With r²SCAN, we obtain for the (11-20) surface of Mn2Co3Si (P-3m1) a work function of 4.63 eV. Calculations on Au$_{3}$BiSr$_{2}$(10-1) (P2$_{1}$/m) with PBEsol yield a work function of 3.84 eV.